1. Y4SiSe3 (Cmmm): r2SCAN mean Bader charge (Y) 1.73 e, mean Bader charge (Si) -2.23 e, mean Bader charge (Se) -1.56 e
2. Y7Rh20B14 (Fmmm): r2SCAN mean Bader charge (Y) 1.75 e, mean Bader charge (Rh) -0.54 e, mean Bader charge (B) -0.11 e
3. Na3SrEu2BiSb2 (Amm2): r2SCAN+rVV10 mean Bader charge (Na) 0.77 e, mean Bader charge (Sr) 1.37 e, mean Bader charge (Eu) 1.26 e, mean Bader charge (Bi) -2.08 e, mean Bader charge (Sb) -2.05 e
4. Pu2MnN2Te2 (C2/m): r2SCAN mean Bader charge (Mn) 1.22 e, mean Bader charge (Pu) 1.84 e, mean Bader charge (N) -1.51 e, mean Bader charge (Te) -0.94 e
5. LaIr2SnGe (P4/nmm): r2SCAN mean Bader charge (La) 1.65 e, mean Bader charge (Ir) -1.19 e, mean Bader charge (Sn) 0.49 e, mean Bader charge (Ge) 0.24 e
6. Mg30MnCrO32 (P4/mmm): r2SCAN+U mean Bader charge (Mg) 1.74 e, mean Bader charge (Mn) 1.46 e, mean Bader charge (Cr) 1.41 e, mean Bader charge (O) -1.72 e
7. K2Ba(NO2)4 (C2/m): r2SCAN mean Bader charge (K) 0.90 e, mean Bader charge (Ba) 1.66 e, mean Bader charge (N) 0.47 e, mean Bader charge (O) -0.67 e
8. Ga3ZnNi4Y2 (P-4m2): r2SCAN mean Bader charge (Y) 1.75 e, mean Bader charge (Ni) -0.69 e, mean Bader charge (Zn) -0.10 e, mean Bader charge (Ga) -0.22 e
9. ω-Ti: r2SCAN mean Bader charge (Ti) 0.07 e
10. Tl2CaBr8 (C2/m): r2SCAN+rVV10 mean Bader charge (Tl) 1.08 e, mean Bader charge (Ca) 1.57 e, mean Bader charge (Br) -0.47 e
11. AgKB2Cl8 (R-3): r2SCAN mean Bader charge (K) 0.90 e, mean Bader charge (Ag) 0.67 e, mean Bader charge (B) 2.04 e, mean Bader charge (Cl) -0.71 e
12. InPtPu (P-62m): r2SCAN mean Bader charge (Pu) 1.37 e, mean Bader charge (Pt) -1.57 e, mean Bader charge (In) 0.20 e
13. Hf9Mo4Co (P63/mmc): r2SCAN mean Bader charge (Hf) 0.84 e, mean Bader charge (Mo) -1.30 e, mean Bader charge (Co) -2.39 e
14. In4Pd2Sc (P4/mmm): r2SCAN mean Bader charge (Sc) 1.43 e, mean Bader charge (Pd) -0.97 e, mean Bader charge (In) 0.13 e
15. CuY3N (Cmcm): r2SCAN mean Bader charge (Y) 1.40 e, mean Bader charge (Cu) -2.15 e, mean Bader charge (N) -2.05 e
16. Y3PdO (Cmcm): r2SCAN mean Bader charge (Y) 1.41 e, mean Bader charge (Pd) -2.47 e, mean Bader charge (O) -1.57 e
17. KCa(NH2)3 (P21/c): r2SCAN mean Bader charge (K) 0.84 e, mean Bader charge (Ca) 1.57 e, mean Bader charge (N) -1.38 e, mean Bader charge (H) 0.29 e
18. SmNaCs2Cl6 (Fm-3m): r2SCAN+rVV10 mean Bader charge (Cs) 0.89 e, mean Bader charge (Na) 0.88 e, mean Bader charge (Sm) 2.12 e, mean Bader charge (Cl) -0.80 e
19. CuB2C8N8 (C2/m): r2SCAN+rVV10 mean Bader charge (Cu) 1.35 e, mean Bader charge (B) 2.14 e, mean Bader charge (C) 0.61 e, mean Bader charge (N) -1.32 e
20. OsK4O4 (I4/m): r2SCAN mean Bader charge (K) 0.82 e, mean Bader charge (Os) 1.51 e, mean Bader charge (O) -1.20 e
21. C3H6BrLiN2 (P21/c): r2SCAN+rVV10 mean Bader charge (Li) 0.90 e, mean Bader charge (C) 0.79 e, mean Bader charge (N) -1.39 e, mean Bader charge (H) 0.06 e, mean Bader charge (Br) -0.86 e
22. SiH (P-3m1): r2SCAN+rVV10 mean Bader charge (Si) 0.66 e, mean Bader charge (H) -0.66 e
23. ZrNa2GeSe4 (P2/m): r2SCAN mean Bader charge (Na) 0.86 e, mean Bader charge (Zr) 2.04 e, mean Bader charge (Ge) 0.81 e, mean Bader charge (Se) -1.14 e
24. elpasolite YKRb2F6 (Fm-3m): r2SCAN mean Bader charge (Rb) 0.92 e, mean Bader charge (K) 0.88 e, mean Bader charge (Y) 2.35 e, mean Bader charge (F) -0.85 e